{"formula": "ZnGa2TeO6", "sg": "C2/c", "xc": "r2SCAN", "electron density of states mass [m_e]": 1.3, "effective density of conduction states at 300 K [per cm³]": 3.9e+19, "distance to the next conduction band [eV]": 1.24, "hole mass [m_e]": 3.9, "hole density of states mass [m_e]": 8.5, "effective density of valence states at 300 K [per cm³]": 6.2e+20}